{"compound": "rhombohedral Rb6PoO6", "space_group": "R-3", "method": "r2SCAN meta-GGA", "electron density-of-states effective mass [m_0]": 0.53, "effective density of states at the conduction band edge at 300 K [cm^-3]": 9.7e+18, "energy distance from the lowest conduction band to the next [eV]": 1.77, "hole effective mass m_p* [m_0]": 11, "m_h* (DOS) [m_0]": 19, "effective density of states in the valence band at 300 K [cm^-3]": 2.1e+21}
{"compound": "rhombohedral Pt2AuSn4 intermetallic", "space_group": "R-3m", "method": "r2SCAN meta-GGA", "K_0 [GPa]": 105}
{"compound": "cubic ScCo4Pd intermetallic", "space_group": "F-43m", "method": "r2SCAN meta-GGA", "atomic volume [Å³/atom]": 13.0}
{"compound": "tetragonal TiCo2Au intermetallic", "space_group": "P4/mmm", "method": "r2SCAN meta-GGA", "average imaginary part of the interband relative permittivity (800–2500 nm)": 27}
{"compound": "Fr2LiTlF6", "space_group": "Fm-3m", "method": "HSE06 hybrid DFT", "computed band gap [eV]": 5.16}
{"compound": "tetragonal LaCa2SiN", "space_group": "P4/mmm", "method": "r2SCAN meta-GGA", "average volume of calcium atoms by Bader partitioning [Å^3]": 14.4, "average volume of lanthanum atoms by Bader partitioning [Å^3]": 23.4, "average volume of silicon atoms by Bader partitioning [Å^3]": 45.6, "average volume of nitrogen atoms by Bader partitioning [Å^3]": 17.3}
{"compound": "orthorhombic LaRh intermetallic", "space_group": "Cmcm", "method": "r2SCAN meta-GGA", "d_NN(Rh–Rh) [angstrom]": 2.90, "d_NN(La–Rh) [angstrom]": 2.92}
{"compound": "La4Zn3", "space_group": "R-3m", "method": "r2SCAN meta-GGA", "average La Bader charge [e]": 0.98, "average Zn Bader charge [e]": -1.31}